First-principles data

AgAlTe2 (silver aluminum ditelluride) (Pmn21), +0.8% equibiaxial strain in (100) by HSE06 -> calculated E_g 0.63 eV; vs measured: unstrained AgAlTe2 (chalcopyrite, I-42d): band gap = 2.27 eV (300 K)